Formula, Space group, Functional, Result
intermetallic Mn2Ni5Ga, I4/mmm, r²SCAN, maximum local magnetic moment 3.55 μ_B; magnetization 0.00 T; absolute value of the spin polarization at EF 0.00 %; E(lowest non-FM order) − E(FM) -125 meV per magnetic atom
BiCrGeO5, Pbam, r²SCAN, maximum local magnetic moment 2.37 μ_B; magnetization 0.00 T; E(lowest non-FM order) − E(FM) -53.9 meV per magnetic atom